First-principles data

* SrCaNI (space group R3̄m): DFT-HSE06 energy of formation -1.20 eV per atom
* gallium monoselenide (space group P6̄m2), Mg_Ga (site 1 of 2), 1 in 16: PET-OMat-S+D3(BJ) (machine-learned potential) substitution energy 0.06 eV
* BaGaAlTe4 (space group P4/nbm): DFT-r2SCAN mean electron mass 0.29 electron masses
* Ti5Zn4Al (space group P4/mmm), (110) surface, 4.0 Å film: DFT-r2SCAN net moment 0.57 μB per atom
* PtCuAl₄ (space group C2/m), Pt_Al× (next to 1 Cu and 3 Pt), 36-atom cell: mBEEF density of states within about 0.4 eV of the Fermi level 0.346 states/eV per atom
* Sr₂ScRuO₆ (space group R3̄), V_Sr×, 30-atom cell: PBEsol+DMFT (remark: not the ground state) largest lasting moment of a d shell in the paramagnet 2.213 μB, largest instantaneous moment of a d shell 2.567 μB
* Pb₆Se₂SBr₆ (space group C2/m): r²SCAN+rVV10 mean electron mass 0.30 electron masses
* bismuth cuprate (space group I4/mmm), (100)-oriented surface, 7.8 Å film: r²SCAN+SOC density of states within about 0.2 eV of the Fermi level 0.347 states/eV per atom
* YSc₂Pd₄In (space group R3̄m), (101̄0)-oriented surface, 6.7 Å film: DFT (LDA) density of states within about 0.2 eV of the Fermi level 0.747 states/eV per atom
* ScHf2N3 (space group P-3m1), (11-20) surface, 9.5 Å film: r²SCAN+SOC work function 3.17 eV
* Li₄BaAs₂ (space group R3̄m): DFT-HSE06 calculated widest gap near the Fermi level 1.234 eV, calculated gap between filled and empty levels 1.234 eV
* ordered W₀.₂₅Mo₀.₇₅S₀.₇₅Se₁.₂₅ (space group P1), Se_S× (site 3 of 3), 24-atom cell: r²SCAN0 calculated widest gap near the Fermi level 2.283 eV, calculated gap between filled and empty levels 2.283 eV